First-principles data

## La5CuBi3 (No. 193)
r2SCAN+rVV10 results
orbital-resolved DOS at E_F for La 5d (eV⁻¹ per La atom): 1.14
orbital-resolved DOS at E_F for La 4f (eV⁻¹ per La atom): 0.098
orbital-resolved DOS at E_F for Cu 3d (eV⁻¹ per Cu atom): 0.065
orbital-resolved DOS at E_F for Bi 6s (eV⁻¹ per Bi atom): 0.010
orbital-resolved DOS at E_F for Bi 6p (eV⁻¹ per Bi atom): 0.093

## AgGa6Sn (No. 2)
r²SCAN results
orbital-resolved DOS at E_F for Ag 4d (eV⁻¹ per Ag atom): 0.063
orbital-resolved DOS at E_F for Ga 4s (eV⁻¹ per Ga atom): 0.088
orbital-resolved DOS at E_F for Ga 4p (eV⁻¹ per Ga atom): 0.29
orbital-resolved DOS at E_F for Sn 5s (eV⁻¹ per Sn atom): 0.086
orbital-resolved DOS at E_F for Sn 5p (eV⁻¹ per Sn atom): 0.31

## HfV2Se6 (No. 12)
r2SCAN+rVV10 results
orbital-resolved DOS at E_F for Hf 5d (eV⁻¹ per Hf atom): 0.10
orbital-resolved DOS at E_F for V 3d (eV⁻¹ per V atom): 0.67
orbital-resolved DOS at E_F for Se 4p (eV⁻¹ per Se atom): 0.16

## Ca2NiIr4P3 (P-4m2)
r²SCAN results
orbital-resolved DOS at E_F for Ca 3d (eV⁻¹ per Ca atom): 0.33
orbital-resolved DOS at E_F for Ni 3d (eV⁻¹ per Ni atom): 0.73
orbital-resolved DOS at E_F for Ir 5d (eV⁻¹ per Ir atom): 0.45
orbital-resolved DOS at E_F for P 3p (eV⁻¹ per P atom): 0.42

## Zr3Sn (Pmmn)
r²SCAN results
orbital-resolved DOS at E_F for Zr 4d (eV⁻¹ per Zr atom): 0.91
orbital-resolved DOS at E_F for Sn 5s (eV⁻¹ per Sn atom): 0.010
orbital-resolved DOS at E_F for Sn 5p (eV⁻¹ per Sn atom): 0.12

## YCu2S3 (No. 12)
r²SCAN results
orbital-resolved DOS at E_F for Y 4d (eV⁻¹ per Y atom): 0.13
orbital-resolved DOS at E_F for Cu 3d (eV⁻¹ per Cu atom): 0.60
orbital-resolved DOS at E_F for S 3p (eV⁻¹ per S atom): 0.57

## Pt2Si3 (Pnma)
r²SCAN results
orbital-resolved DOS at E_F for Pt 5d (eV⁻¹ per Pt atom): 0.11
orbital-resolved DOS at E_F for Si 3p (eV⁻¹ per Si atom): 0.20

## ZrPtSi (No. 62)
r²SCAN results
orbital-resolved DOS at E_F for Zr 4d (eV⁻¹ per Zr atom): 0.16
orbital-resolved DOS at E_F for Pt 5d (eV⁻¹ per Pt atom): 0.051
orbital-resolved DOS at E_F for Si 3p (eV⁻¹ per Si atom): 0.031

## Ca3Mg2Au3 (No. 193)
r²SCAN results
orbital-resolved DOS at E_F for Ca 3d (eV⁻¹ per Ca atom): 0.59
orbital-resolved DOS at E_F for Au 5d (eV⁻¹ per Au atom): 0.042

## Sm2Mo2C3 (No. 12)
r²SCAN results
orbital-resolved DOS at E_F for Sm 5d (eV⁻¹ per Sm atom): 0.53
orbital-resolved DOS at E_F for Mo 4d (eV⁻¹ per Mo atom): 0.74
orbital-resolved DOS at E_F for C 2p (eV⁻¹ per C atom): 0.13

## ScZr2Ti3N6 (No. 12)
r²SCAN results
orbital-resolved DOS at E_F for Sc 3d (eV⁻¹ per Sc atom): 0.27
orbital-resolved DOS at E_F for Zr 4d (eV⁻¹ per Zr atom): 0.38
orbital-resolved DOS at E_F for Ti 3d (eV⁻¹ per Ti atom): 0.87
orbital-resolved DOS at E_F for N 2p (eV⁻¹ per N atom): 0.098

## Sc4SnTe3 (No. 139)
r2SCAN+rVV10 results
orbital-resolved DOS at E_F for Sc 3d (eV⁻¹ per Sc atom): 0.86
orbital-resolved DOS at E_F for Sn 5s (eV⁻¹ per Sn atom): 0.003
orbital-resolved DOS at E_F for Sn 5p (eV⁻¹ per Sn atom): 0.11
orbital-resolved DOS at E_F for Te 5s (eV⁻¹ per Te atom): 0.004
orbital-resolved DOS at E_F for Te 5p (eV⁻¹ per Te atom): 0.058

## Ca2HfPt4Ge3 (No. 115)
r²SCAN results
orbital-resolved DOS at E_F for Ca 3d (eV⁻¹ per Ca atom): 0.30
orbital-resolved DOS at E_F for Hf 5d (eV⁻¹ per Hf atom): 0.74
orbital-resolved DOS at E_F for Pt 5d (eV⁻¹ per Pt atom): 0.45
orbital-resolved DOS at E_F for Ge 4s (eV⁻¹ per Ge atom): 0.048
orbital-resolved DOS at E_F for Ge 4p (eV⁻¹ per Ge atom): 0.46

## Ti4Mn3Au (No. 123)
r²SCAN results
orbital-resolved DOS at E_F for Ti 3d (eV⁻¹ per Ti atom): 0.56
orbital-resolved DOS at E_F for Mn 3d (eV⁻¹ per Mn atom): 0.52
orbital-resolved DOS at E_F for Au 5d (eV⁻¹ per Au atom): 0.14

## TaNb2Sb (No. 131)
r²SCAN results
orbital-resolved DOS at E_F for Ta 5d (eV⁻¹ per Ta atom): 0.40
orbital-resolved DOS at E_F for Nb 4d (eV⁻¹ per Nb atom): 0.40
orbital-resolved DOS at E_F for Sb 5s (eV⁻¹ per Sb atom): 0.005
orbital-resolved DOS at E_F for Sb 5p (eV⁻¹ per Sb atom): 0.024

## CeMg2Ni9 (No. 166)
r²SCAN results
orbital-resolved DOS at E_F for Ce 5d (eV⁻¹ per Ce atom): 0.35
orbital-resolved DOS at E_F for Ce 4f (eV⁻¹ per Ce atom): 0.91
orbital-resolved DOS at E_F for Ni 3d (eV⁻¹ per Ni atom): 0.68

## VCuSb (P4/nmm)
r²SCAN results
orbital-resolved DOS at E_F for V 3d (eV⁻¹ per V atom): 0.94
orbital-resolved DOS at E_F for Cu 3d (eV⁻¹ per Cu atom): 0.22
orbital-resolved DOS at E_F for Sb 5s (eV⁻¹ per Sb atom): 0.060
orbital-resolved DOS at E_F for Sb 5p (eV⁻¹ per Sb atom): 0.44

## Ca6PtAg5 (Cmmm)
r²SCAN results
orbital-resolved DOS at E_F for Ca 3d (eV⁻¹ per Ca atom): 0.79
orbital-resolved DOS at E_F for Pt 5d (eV⁻¹ per Pt atom): 0.12
orbital-resolved DOS at E_F for Ag 4d (eV⁻¹ per Ag atom): 0.029

## Ti2MnPt (No. 123)
r²SCAN results
orbital-resolved DOS at E_F for Ti 3d (eV⁻¹ per Ti atom): 0.91
orbital-resolved DOS at E_F for Mn 3d (eV⁻¹ per Mn atom): 0.72
orbital-resolved DOS at E_F for Pt 5d (eV⁻¹ per Pt atom): 0.33

## La2AuGa2 (C2/m)
r²SCAN results
orbital-resolved DOS at E_F for La 5d (eV⁻¹ per La atom): 0.81
orbital-resolved DOS at E_F for La 4f (eV⁻¹ per La atom): 0.098
orbital-resolved DOS at E_F for Au 5d (eV⁻¹ per Au atom): 0.087
orbital-resolved DOS at E_F for Ga 4s (eV⁻¹ per Ga atom): 0.017
orbital-resolved DOS at E_F for Ga 4p (eV⁻¹ per Ga atom): 0.61

## Ba3Au3P2 (Cmcm)
r2SCAN+rVV10 results
orbital-resolved DOS at E_F for Ba 5d (eV⁻¹ per Ba atom): 0.41
orbital-resolved DOS at E_F for Au 5d (eV⁻¹ per Au atom): 0.035
orbital-resolved DOS at E_F for P 3p (eV⁻¹ per P atom): 0.23

## CoIr4Ga3 (I4/mmm)
r²SCAN results
orbital-resolved DOS at E_F for Co 3d (eV⁻¹ per Co atom): 0.28
orbital-resolved DOS at E_F for Ir 5d (eV⁻¹ per Ir atom): 0.20
orbital-resolved DOS at E_F for Ga 4s (eV⁻¹ per Ga atom): 0.008
orbital-resolved DOS at E_F for Ga 4p (eV⁻¹ per Ga atom): 0.058

## Ta4GeSi (P4/mcc)
r²SCAN results
orbital-resolved DOS at E_F for Ta 5d (eV⁻¹ per Ta atom): 0.70
orbital-resolved DOS at E_F for Ge 4s (eV⁻¹ per Ge atom): 0.007
orbital-resolved DOS at E_F for Ge 4p (eV⁻¹ per Ge atom): 0.078
orbital-resolved DOS at E_F for Si 3p (eV⁻¹ per Si atom): 0.050

## ScNbCo2 (No. 123)
r²SCAN results
orbital-resolved DOS at E_F for Sc 3d (eV⁻¹ per Sc atom): 0.37
orbital-resolved DOS at E_F for Nb 4d (eV⁻¹ per Nb atom): 0.92
orbital-resolved DOS at E_F for Co 3d (eV⁻¹ per Co atom): 0.22

## CaYSc2Se4 (P2/m)
r²SCAN results
orbital-resolved DOS at E_F for Ca 3d (eV⁻¹ per Ca atom): 0.27
orbital-resolved DOS at E_F for Y 4d (eV⁻¹ per Y atom): 0.73
orbital-resolved DOS at E_F for Sc 3d (eV⁻¹ per Sc atom): 1.37
orbital-resolved DOS at E_F for Se 4p (eV⁻¹ per Se atom): 0.061

## BaCaN (No. 156)
r2SCAN+rVV10 results
orbital-resolved DOS at E_F for Ba 5d (eV⁻¹ per Ba atom): 0.36
orbital-resolved DOS at E_F for Ca 3d (eV⁻¹ per Ca atom): 0.19
orbital-resolved DOS at E_F for N 2p (eV⁻¹ per N atom): 0.097

## NbV2O7 (No. 205)
r2SCAN+U results
orbital-resolved DOS at E_F for Nb 4d (eV⁻¹ per Nb atom): 0.60
orbital-resolved DOS at E_F for V 3d (eV⁻¹ per V atom): 0.89
orbital-resolved DOS at E_F for O 2p (eV⁻¹ per O atom): 0.078

## CeAm2O6 (No. 164)
r²SCAN results
orbital-resolved DOS at E_F for Ce 5d (eV⁻¹ per Ce atom): 0.024
orbital-resolved DOS at E_F for Ce 4f (eV⁻¹ per Ce atom): 0.15
orbital-resolved DOS at E_F for Am 6d (eV⁻¹ per Am atom): 0.039
orbital-resolved DOS at E_F for Am 5f (eV⁻¹ per Am atom): 1.73
orbital-resolved DOS at E_F for O 2p (eV⁻¹ per O atom): 0.23

## LaZrZn4 (No. 191)
r²SCAN results
orbital-resolved DOS at E_F for La 5d (eV⁻¹ per La atom): 1.13
orbital-resolved DOS at E_F for La 4f (eV⁻¹ per La atom): 0.088
orbital-resolved DOS at E_F for Zr 4d (eV⁻¹ per Zr atom): 1.16
orbital-resolved DOS at E_F for Zn 3d (eV⁻¹ per Zn atom): 0.015

## Mg3Ni4Ga (No. 139)
r²SCAN results
orbital-resolved DOS at E_F for Ni 3d (eV⁻¹ per Ni atom): 0.54
orbital-resolved DOS at E_F for Ga 4s (eV⁻¹ per Ga atom): 0.046
orbital-resolved DOS at E_F for Ga 4p (eV⁻¹ per Ga atom): 0.44

## Ba12In3O4 (No. 204)
r2SCAN+rVV10 results
orbital-resolved DOS at E_F for Ba 5d (eV⁻¹ per Ba atom): 0.42
orbital-resolved DOS at E_F for In 5s (eV⁻¹ per In atom): 0.012
orbital-resolved DOS at E_F for In 5p (eV⁻¹ per In atom): 1.49
orbital-resolved DOS at E_F for O 2p (eV⁻¹ per O atom): 0.007

## Nb6VW5 (No. 71)
r²SCAN results
orbital-resolved DOS at E_F for Nb 4d (eV⁻¹ per Nb atom): 0.51
orbital-resolved DOS at E_F for V 3d (eV⁻¹ per V atom): 1.01
orbital-resolved DOS at E_F for W 5d (eV⁻¹ per W atom): 0.55